Within DFT-r2SCAN, Ag6CdIn (space group P4/mmm) is found to have a cell volume per atom of 18.1 A^3/atom. PbSi6CGe6 (space group Cm) (-0.5% biaxial strain in the (001) plane) was studied in DFT-r2SCAN, where its length of lattice vector a equals 16.72 Å, its b equals 3.824 Å, its c lattice constant equals 9.536 Å, its crystallographic density Dx equals 4.837 g cm⁻³, its avg. NN distance rNN equals 2.281 Å and its shortest Si–neighbor distance in the first coordination shell equals 1.937 Å. Within DFT-PBEsol, Sc6RuS2 (space group P-62m) is found to have a DOS near EF (about ±0.2 eV) of 0.919 states/eV per atom. Within DFT (LDA), Zn2AgS4 (space group Fd-3m) (remark: doubtful: it includes the strain energy of another functional's geometry) is found to have a ΔEf of -0.21 eV per atom. CdN4H8Cl2 (space group C2/m) was studied in PET-OMat-S+D3(BJ) (machine-learned potential), where its ΔEf equals -0.50 eV per atom. C14H10N4O4 (space group P-1) (-0.8% uniaxial strain along [100]) was studied in r2SCAN+D3(BJ), where its effective mass of electrons equals 3.66 mₑ. Sr2CoZnO2S2 (space group P3m1) was studied in LDA+U, where its largest local spin magnetic moment μ_spin equals 2.488 μ_B. CsRbAgBi (space group Ama2) was studied in vdW-DF3-opt2 (remark: doubtful: it includes the strain energy of another functional's geometry), where its ΔEf equals -0.35 eV per atom.